Computed values

R3m-phase InGaZnO4 doped on the Ga site at P/(P + Ga) = 11.1 at.% (1.4×10²¹ P atoms/cm³), periodically doped crystal, Ga and Zn segregated by layer, neutral dopants in a Cs configuration, cell held at the pristine r2SCAN size and shape, no spin-orbit interaction by TASK on r2SCAN geometries (remark: the same calculation in HSE06 missed its lab check; another form is close in energy, and other methods may prefer it) → calculated dopant-induced band-gap change ΔEg between host-derived band edges -0.150 eV
MoSi2 (I4/mmm), interstitial Mo, in an open site, not as a dumbbell, lowest such form found by r2SCAN + dilute-defect thermodynamics with r2SCAN vibrations (remark: not checked against measurements; may not be converged with the cell's size) → log10 of the equilibrium defect site fraction (per lattice site) at 400 °C, on-stoichiometry -70.4, log₁₀ of the thermal-equilibrium defect concentration per lattice site at 400 °C for an 0.2 at.% Mo excess -48.7, log₁₀ of the thermal-equilibrium defect concentration per lattice site at 400 °C for an 0.2 at.% Si excess -85.1
amorphous gallium zinc oxide with an atomic Ga:Zn ratio of 1:2, Zn atom (bonded to 4 O; to 5 O without the defect; 4.00 Å from the defect) at an O vacancy (charge 0; the missing O was bonded to 4 Zn; nearest metals Zn at 1.5 Å, Zn at 1.6 Å, Zn at 1.9 Å, Zn at 2.2 Å and Zn at 3.1 Å) by DFT-r2SCAN (remark: not checked against measurements; a learned potential made the glass; with the core hole its sign may differ) → initial-state chemical shift of the Zn 1s binding energy from its mean in the defect-free film -0.05 eV, initial-state Zn 1s core-level binding energy shift relative to the same atom in the defect-free structure 0.04 eV
amorphous indium gallium oxide with an atomic In:Ga ratio of 1:5, Ga atom (bonded to 5 O; 3.97 Å from the defect) at an O vacancy with one H 3.2 Å away (charge -1; as H on metal; the missing O was bonded to 3 Ga; the metals nearest to the vacant site are Ga at 1.6 Å, In at 1.8 Å, Ga at 2.1 Å, Ga at 3.1 Å and Ga at 3.4 Å) by DFT-r2SCAN (remark: such values missed their lab check; a learned potential made the glass; metals trap two of the electrons, and in HSE06 such forms are almost never as stable as charge +1) → C_Q (e²qQ/h) of ⁷¹Ga 18.2 MHz, ηQ 0.40
Ru2Al3 (I4/mmm), Ag(Ru) defect, element-rich limits at μi = μi(pure element) or where a vacancy formation energy reaches zero, other compounds neglected by RPBE on r2SCAN geometries (remark: not checked against measurements) → defect formation energy of dissolved Ag, Ru-rich chemical potentials, bulk Ag reference 1.49 eV, defect formation energy of dissolved Ag, Al-rich chemical potentials, bulk Ag reference -0.19 eV
α-cristobalite SiO2(101) with 4.9 single silanols per nm², band of the O-H stretch of weakly hydrogen-bonded OH bonded to Si (the higher in wavenumber of 2 such; 2 modes per cell) at the reacting site before the step O-H* + Si(nPr)Cl3 → O-SiCl3* + C3H8, 1.6 nm² cell by rev-vdW-DF2 → ⟨d⟩ of the stretching bonds 0.976 Å
tantalum disilicide (TaSi2) (P6222), Be(Ta) defect by PBEsol on r2SCAN geometries (remark: not checked against measurements) → solution energy of Be relative to bulk Be and bulk Ta 3.44 eV
HfZrO4 (Pc), C on O's site next to N on O's site, polar orthorhombic phase, Hf and Zr in alternate (001) planes, charge 0, spin 1/2, on the O site with 2 Hf and 2 Zr at a mean 2.19 Å and the O site with 2 Hf and 2 Zr at a mean 2.19 Å, about C1 symmetry by DFT-HSE06 → total spin-up minus spin-down population of the C atoms 0.54 electrons, total spin-up minus spin-down population of the Hf atoms 0.16 electrons, total spin-up minus spin-down population of the N atoms 0.16 electrons, total spin-up minus spin-down population of the O atoms 0.14 electrons, total spin-up minus spin-down population of the Zr atoms 0.01 electrons
bare, unpassivated (110) GaAs, C atom (bonded to 3 H and N; C-N 1.47 Å; one of 2 alike) of intact adsorbed Sn(NMe2)4, θ = 0.74 nm⁻² by PBEsol ΔSCF on r2SCAN+rVV10 geometries (remark: not checked against measurements; partly dissociated, with a bond stretched by over 18%) → C 1s core-level shift relative to C bonded to 3 H and N in gas-phase Sn(NMe2)4 -0.92 eV
cassiterite (tin dioxide), Ga(Sn)-Ga(Sn) pair, charge -1, spin 1/2, about Cs symmetry, nucleus: Sn with 6 O at 2.04 to 2.18 Å, 2.18 Å from the atom with the most spin by r2SCAN on HSE06 geometries (remark: the isotropic part lacks core polarization) → isotropic component of the tin-119 hyperfine tensor 157 MHz, anisotropic ¹¹⁹Sn hyperfine coupling constant b (A∥ = a + 2b) 7.39 MHz
alpha-alumina (R-3c), As(Al) defect, N↑ − N↓ equivalent to 0 μB at q = -2 and 1 μB at q = -3 by DD-r2SCAN (remark: one charge is never the lowest (negative U)) → ΔQ in the one-dimensional configuration coordinate diagram (-2/-3) 3.36 amu^½ Å, maximum atomic displacement between charge states -2 and -3 0.29 Å
interstitial H near the interfaces of the ZrO2/SiO2/Si(001) structure, depth 2.4 Å in the amorphous ZrO2, from interface 2 (the first interface between SiO2 and ZrO2), 1 O neighbours in charge state +1, 2 Zr in charge state -1 by DFT-HSE06 (remark: one site in one model) → spin-only total magnetic moment of the supercell, charge state -1 0.00 Bohr magnetons, H–Zr bond length, the shortest bond of the H atom, in charge state -1 2.021 Å, Q(H) from IAO analysis, charge state -1 -0.34 e
otherwise clean (001) surface of InAs in the β2(2×4) structure, reaction AsH3(g) + CH3* → AsH2* + CH4(g) (exchange with a surface group; the molecule's H atom bonds to the surface group's C atom, and the rest of the molecule stays on the surface) at a surface In atom at the trench's edge, with an H-terminated As neighbour, 2.96 nm² supercell by HSE06-D3(BJ)//r2SCAN+rVV10 (remark: not checked against measurements) → energy of adsorption before reaction, with negative values for bound states -0.77 eV, ΔE_rxn from the separated reactants to the separated products -0.83 eV, reaction energy at the most stable site found, from separated reactants to separated products -1.28 eV, ΔE_rxn from the separated reactants to the adsorbed products, prior to desorption -1.11 eV, ΔE_des of the gaseous product 0.29 eV
initially adsorbate-free TiN(100) slab with O added at an areal density of 11.2 nm⁻², recoil ejection of Ti from the surface, out-of-plane outward kick to Ti, recoil energy 23.52 eV, surface bonds 1 Ti-N and 4 Ti-O, 0.42 Å below the highest atom, 0.71 nm² cell, T 0 K, one MD run by r2SCAN molecular dynamics → potential energy change at 53.42 fs 15.56 eV, potential energy change at 66.7 fs 17.13 eV, potential energy change at 81.44 fs 17.64 eV, potential energy change at 94.71 fs 17.99 eV, potential energy change at 111.42 fs 18.26 eV
N on C's site with added H near the interface of SiO2 on the polar faces of 4H-SiC, 3.9 Å into the 4H-SiC from interface 1, the Si face, (0001), of 4H-SiC against SiO2 by DFT-r2SCAN (remark: one site in one model; a metastable level in HSE06; the passivant doesn't stay bonded at the defect; the same calculation in HSE06 missed its lab check) → ε(+1/0) − E_VBM, 4H-SiC 0.28 eV
amorphous oxide with a metal composition of In:Ga:Zn = 3:1:1, In atom (neighbours O at 2.10, 2.14, 2.17, 2.19, 2.35 and 2.43 Å; nearest metal Ga at 2.87 Å; 2.62 Å from the defect) at interstitial H (charge +1; as a hydroxyl; nearest metals Zn at 2.3 Å, In at 2.6 Å, In at 2.6 Å, In at 2.6 Å and In at 3.0 Å) by DFT-r2SCAN (remark: such values missed their lab check, which had only other elements; a learned potential made the glass; the structure isn't a minimum in HSE06; includes a lasting rearrangement of the glass) → C_Q(¹¹⁵In) -237 MHz, ηQ 0.70
gas-phase protolysis MoH2(EtCp)2 + HI → MoH(EtCp)2I + H2 by ωB97X-D3(BJ) → length of the new molybdenum–iodine bond in the first reaction product 2.78 Å, Mo-I Mayer BO (bond formed, product 1) 0.86, Hirshfeld stockholder charge on the first product's molybdenum atom 0.39 e, d(H–H) of the new bond in the second product 0.76 Å, second-product Mayer bond order for the new H-H bond 1.00
an extra Y atom in amorphous SiO2 with one OH group to six Si, Fermi level at mid-gap by PBEsol on r2SCAN geometries (remark: not checked against measurements; the glass is a bond-switching model) → minimum-energy charge state q 1 e
normal Ge-Ge bond in the near-interface region of GeO2 on (001)-oriented Ge (model 2), 0.0 Å into the Ge from interface 1, total charge 0, reaction: Ge-Ge + HF → Ge-F + H-Ge by r2SCAN+rVV10 (remark: one path at one site in one model; may include a change elsewhere in the stack; the products have a lower arrangement; not checked against measurements) → barrier height for the reverse reaction 1.14 eV, reaction energy 0.69 eV
amorphous In-Ga oxide (In:Ga = 2:1), 12 O atoms (those within 4 Å of the defect) at interstitial H (charge -1; as H on metal; nearest metals Ga at 1.6 Å, In at 2.3 Å, In at 2.9 Å, In at 3.5 Å and In at 3.6 Å) by DFT-r2SCAN (remark: not checked against measurements; a learned potential made the glass; usually not the lowest form at this charge; includes a lasting rearrangement of the glass; without the cell's charged background, about 0.2 eV higher per unit of positive charge) → average defect-induced change in the initial-state O 1s binding energy of the same atoms -0.06 eV
the aqueous equilibrium [Sr(C3H2O4)(H2O)7] ⇌ [Sr(C3H2O4)(OH)(H2O)5]⁻ + H2O + H⁺, ligand, in any protonation state: malonate by PBE0-D3(BJ)/SMD//B3LYP-D4 with 12 explicit outer waters (remark: the same calculation in ωB97M-V/SMD missed its lab check; the method's mean absolute error on like measurements is 2.2 log units) → acid dissociation exponent at 25 °C 13.0
V_O–H complex near the o-Hf0.5Zr0.5O2(100)/a-SiO2 interface, distance from interface 1 into the amorphous SiO2: 1.9 Å by HISS (remark: one site in one model; the passivant doesn't stay bonded at the defect; not checked against measurements) → defect passivation reaction energy, H2 molecule chemical-potential reference, exothermic negative, EF at midgap of orthorhombic Hf0.5Zr0.5O2 -1.48 eV
bare AlN(10-10), surface Al atom (bonded to 3 N, and to N of the adsorbate; 0.1 Å above the adsorbate-free surface's top heavy atom; Al-N 1.81 to 1.93 Å, Al-adsorbate N 1.93 Å) beside reacted Sn(NMe2)4 (split into C4H12N2Sn (on Al and N), C2H6N (on Al and N) and C2H6N (on Al)), coverage 0.59 per nm² by r2SCAN ΔSCF on r2SCAN+rVV10 geometries (remark: its lab check passed, but had no case like this; its calibration, in a metal, may not carry over; other products may be lower) → Al 2p3/2 binding energy (referenced to the vacuum level of the adsorbate-free surface, calibrated to one measured line) 77.26 eV
reactant complex (RC) for the abstraction Ga(C2H5)3(g) + NH2(g) → Ga(C2H4)(C2H5)2(g) + NH3(g), spin doublet by PBE0-D3(BJ)//ωB97X-D3(BJ) (remark: not checked against measurements) → enthalpy at 298 K with respect to the infinitely separated reactants -122.0 kJ mol⁻¹
vitreous GeS2, one Cl2 molecule, lowest-energy site in one cell, centered 1.41 Å from the nearest atom of the pristine glass, shortest contact Cl–S 2.76 Å by r2SCAN on r2SCAN+rVV10 geometries (remark: not checked against measurements; a learned potential made the glass; for the intact gas, which may also react with the glass) → solution energy E_sol (gas-phase reference, negative = bound) -0.08 eV
gallium phosphide (GaP), Cd(Ga)-H(i) pair, charge -1, spin 1/2, about C3v symmetry, nucleus: P with 3 Ga at 2.32 to 2.33 Å and 1 Cd at 2.50 Å, 5.6 Å from the atom with the most spin, mean of 3 alike by PBEsol on HSE06 geometries (remark: this charge is never the stable one) → Voronoi atomic spin population ρ 0.021 electrons
dissociation of adsorbed cyclo[CH2CH2CH2CH2CH2CH] into cyclo[CH2CH2CH2CH2CHCH]* and H* on Al/Ru-terminated RuAl(110) by harmonic transition-state theory on r2SCAN+rVV10//rev-vdW-DF2 (remark: the same calculation in rev-vdW-DF2 missed its lab check on barriers; the slab's lower magnetic state isn't used) → base-10 logarithm of the forward reaction rate constant in s⁻¹ at 200 °C 13.0, base-10 logarithm of the forward reaction rate constant in s⁻¹ at 300 °C 13.0, base-10 logarithm of the forward reaction rate constant in s⁻¹ at 400 °C 13.1, common logarithm of the rate constant of the back reaction in s⁻¹ per site, at 300 °C and unit coverages 7.5
gaseous Mo(NH2NH)Br3 by ωB97M-V//ωB97X-D3(BJ) → ground-state spin multiplicity 3
amorphous oxide with a metal composition of In:Ga:Zn = 2:3:1, Ga atom (bonded to 5 O; 3.45 Å from the defect) at an O vacancy holding one H (charge +1; as H on metal; the missing O was bonded to 2 In, 1 Ga and 1 Zn; nearest metals Ga at 2.1 Å, In at 2.2 Å, Zn at 2.3 Å, In at 2.9 Å and Ga at 3.5 Å) by DFT-r2SCAN (remark: such values missed their lab check; a learned potential made the glass) → C_Q (e²qQ/h) of ⁷¹Ga -15.9 MHz, ηQ 0.53
bixbyite In2O3 (Ia-3), interstitial O next to interstitial O, charge -2, C1 symmetry by HSE06 at r2SCAN's lattice → smallest bond distance r(O–O) at the defect (single-k-point sampling, 80-site cell) 1.459 Å, ⟨d(O–In)⟩ over 4 neighbours for the defect's O nearest to In (80-site supercell, one k-point) 2.139 Å
BAs:Sn (F-43m, [Sn] = 1.1×10²¹ cm⁻³, 3.12% of the B sublattice), periodic dopants in the neutral charge state, lattice vectors of the r2SCAN-relaxed undoped host, spin-orbit effects omitted by HSE06 on r2SCAN geometries (remark: not checked against measurements) → Fermi energy measured from the bottom of the conduction band for rigid filling of the undoped host bands with as many electrons 0.307 eV, DOS at the Fermi level in the rigid-band approximation (undoped host, same electron density) 6.7e+21 per eV per cm³
transition state 2 of the InCl2(H2O)-AsH2 + OH⁻ reaction in aqueous solution (In–As scission, cluster model of InAs), 3 further explicit waters, etchant at 1 mol/L, hydrolysis; at this point: In-As breaks by B3LYP-D4/C-PCM → abs(ν_imag) 45 1/cm